r2SCAN predicts that Fe3PtSb8 (space group P2/m) has a total magnetic moment per atom of 0.00 μB/atom.